{"formula": "Na4BC11(BH4)2", "sg": "C2", "xc": "r2SCAN+rVV10", "calculated band gap Eg [eV]": 0.00}
{"formula": "LiGaO2", "sg": "Pmc2_1", "xc": "r2SCAN+rVV10", "shear modulus G [GPa]": 50, "Young's modulus of elasticity [GPa]": 129}